Calculated properties

Calculations on CuPdAu10 (C2/m) with PET-MAD-S 1.6 (machine-learned potential) yield an energy relative to the composition-weighted average of PdAu₅ and CuAu₅ in their Cmmm forms of 2.321 meV per atom.